Crystal  System  Functional  Remark  Arrhenius desorption energy E_des of the gaseous product, T = 250 °C [eV]  log10 of the rate coefficient for desorption of the gaseous product in s⁻¹ at 250 °C
amorphous HfO2 film surface with an areal OH density of 6.7/nm²  reaction OH* + tBuCOOH → O2CtBu* + H2O (tBuCOOH = pivalic acid), 1.19 nm² cell, gas at 10 Pa  transition-state theory on ωB97M-V//r2SCAN+rVV10  not checked against measurements; an upper limit; one patch of a glass that a learned potential made; other bonds change too; with estimated vibrations  1.01  6.3
amorphous SiO2 film surface with an areal OH density of 4.1/nm²  reaction O-H* + Hf(NMe2)4 → O-Hf(NMe2)3* + HNMe2 (Hf(NMe2)4 = tetrakis(dimethylamido)hafnium) at a full inhibitor layer of trimethoxy(phenyl)silane (bound by SiPh(OMe)3 + H* → SiC8H11O2* + CH4O; 2.1 per nm²), less one molecule per cell,, 1.45 nm² cell, gas at 10 Pa  transition-state theory on ωB97M-V//r2SCAN+rVV10  not checked against measurements; one patch of a glass that a learned potential made; the reference layer relaxed to a lower form; the slab has a lower form; with estimated vibrations  0.77  8.6
amorphous Al2O3 film surface with an areal OH density of 7.2/nm²  reaction O-H* + WOCl4 → O-WOCl3* + HCl, 1.11 nm² cell, gas at 10 Pa  transition-state theory on ωB97M-V//r2SCAN+rVV10  not checked against measurements; one patch of a glass that a learned potential made; other bonds change too; the slab has a lower form  0.45  9.9
β-Si3N4(0001) with 6.0 OH and 6.0 NH per nm²  reaction O-H* + HfCl4 → O-HfCl3* + HCl, 1.50 nm² cell, gas at 10 Pa  transition-state theory on HSE06-D3(BJ)//r2SCAN+rVV10  not checked against measurements; the slab has a lower form  0.32  11.6